First-principles data

compound; system; functional; remark; result
α-cristobalite SiO2(101) surface with 4.9 single silanol groups/nm²; "reaction Y-O-H* + ZrCl4 → Y-O-ZrCl3* + HCl (next cycle's ligand exchange; following O-H* + YCp3 → O-Y(C5H5)2* + CpH and then O-Y(C5H5)2* + H2O → O-Y(C5H5)(OH)* + CpH and then O-Y(C5H5)(OH)* + H2O → O-Y(OH)2* + CpH; the grafted Y is bonded to three O and one OH of the surface), slab area 1.63 nm² per cell"; RPBE//r2SCAN+rVV10; "r2SCAN+rVV10 missed its lab check on barriers; a surface group had already gained or lost an atom, unlike in the equation; the starting fragment isn't quite the equation's"; "barrier height ΔE‡ referenced to the adsorbed reactant state 1.10 eV; barrier height measured from the separated reactants -0.12 eV; reverse activation energy relative to the adsorbed products 0.06 eV; largest energy rise from any state to any later state along the reaction coordinate, including product desorption 1.23 eV"
MgF2 (110); ligand transfer F* + SnCl4 → Cl* + SnFCl3, which hands Cl to a top Mg atom (originally bonded to 5 F), 1.58 nm^2 surface supercell; rev-vdW-DF2//r2SCAN+rVV10; "r2SCAN+rVV10 missed its lab check on barriers; a higher saddle may lie on the way; a lower path may exist; the saddle may be that of another motion"; "intrinsic barrier from the adsorbed state 0.67 eV; E_TS − E_separated reactants -0.29 eV; reverse activation energy from the adsorbed products 0.17 eV"
GaF3(01-12), fivefold site; ligand transfer F* + AlH(CH3)2 → H* + AlF(CH3)2, which hands H to a top Ga atom (originally bonded to 5 F), 2.01 nm^2 surface supercell; rev-vdW-DF2//r2SCAN+rVV10; "r2SCAN+rVV10 missed its lab check on barriers; a barrierless path may exist; a higher saddle may lie on the way; a lower path may exist; the saddle covers only a later part of the step; the saddle may be that of another motion"; "intrinsic barrier from the adsorbed state 0.12 eV; E_TS − E_separated reactants -2.46 eV; maximum energy climb along the path through desorption, from any state to a later one 2.05 eV"
non-crystalline InGaZnO4 bearing 6.9 surface OH groups per nm²; reaction O-H* + SiHCl3 → O-SiHCl2* + HCl (first ligand exchange), slab area 1.16 nm² per cell; r2SCAN+rVV10; "this method missed its lab check on barriers; a higher saddle may lie on the way; one patch of a glass that a learned potential made; other bonds change too"; "barrier height ΔE‡ referenced to the adsorbed reactant state 1.02 eV; largest energy rise from any state to any later state along the reaction coordinate, including product desorption 1.02 eV"
Ge(110) with H termination away from the reaction site; reaction SiH2Br2(g) → SiH2Br* + Br* (dissociative adsorption) at two bonded surface atoms (bare Ge and bare Ge), periodic surface cell, 1.36 nm²; rev-vdW-DF2//r2SCAN+rVV10; r2SCAN+rVV10 missed its lab check on barriers; "forward reaction barrier from the adsorbed state 0.36 eV; E_TS − E(separated reactants) -0.01 eV; reverse reaction barrier 1.46 eV; energetic span of the reaction path (largest rise from any state to a later one) 0.36 eV"
otherwise bare β2(2×4)-reconstructed GaAs(001) surface; "reaction SH* → S* + H* (decomposition of an adsorbed fragment; the group's H moves to a surface As atom that is three or more bonds from its site, and its S atom bonds to a surface Ga atom that is two bonds from its site) at a threefold atom at the trench's edge and the dimer atom that it bears (Ga-SH and As-H), periodic surface cell, 2.55 nm²"; r2SCAN+rVV10; this method missed its lab check on barriers; "activation energy 0.89 eV; reverse reaction barrier 0.19 eV"
SnF4 (001); ligand transfer F* + AlCl2(CH3) → Cl* + AlFCl(CH3), which hands Cl to a top Sn atom (originally bonded to 6 F), 1.65 nm^2 surface supercell; r2SCAN+rVV10; "this method missed its lab check on barriers; a higher saddle may lie on the way"; "intrinsic barrier from the adsorbed state 0.30 eV; E_TS − E_separated reactants -1.02 eV; reverse activation energy from the adsorbed products 0.70 eV; maximum energy climb along the path through desorption, from any state to a later one 1.18 eV"
Si0.5Ge0.5(100)-(2×1) with one Cl per dimer atom; "etch step (*Ge)2SiCl2 + Cl(g) → (*Ge)SiCl3 + *Ge• (Cl• breaking the Si-Ge back bond, from the Si side; once the site has reacted with 1 Cl2), four-coordinate silicon site, initial bond distances 2.03 and 2.09 Å to chlorine, 2.37 and 2.43 Å to germanium, 1.22 nm² cell"; rev-vdW-DF2//r2SCAN+rVV10; "r2SCAN+rVV10 missed its lab check on barriers; a higher saddle may lie on the way; includes the strain of a crowded layer; one random arrangement of the alloy; semilocal DFT tends to lower or remove radicals' barriers; the path was followed in a higher electronic state; the saddle covers only a later part of the step; the saddle may be that of another motion"; intrinsic barrier from the adsorbed state 0.02 eV